Calculated properties

According to hybrid DFT (HSE06), a Sb–S defect pair (Sb_Si–S_Si) in diamond cubic Si (in its lowest form at each charge) (remark: a charge isn't stable at this strain) has a (+1/0) transition level above the valence band maximum under +2% biaxial (001) in-plane strain, for the lowest-energy orientation of 0.834 eV.